| Crystal | Space group | Case | Functional | d<sub>NN</sub>(C–Te) at q = +2 [Å] | off-center displacement of C (charge state +2) [Å] | d<sub>NN</sub>(C–Te) at q = +1 [Å] | off-center displacement of C (charge state +1) [Å] | d<sub>NN</sub>(C–Te) at q = -1 [Å] | off-center displacement of C (charge state -1) [Å] |
|---|---|---|---|---|---|---|---|---|---|
| cubic Mg<sub>3</sub>CdTe<sub>4</sub> | No. 215 | carbon at the cadmium position (C<sub>Cd</sub>), alloy with an ordered atomic arrangement | DD-RSH-CAM | 2.25 | 0.05 | 2.33 | 0.03 | 2.14 | 1.77 |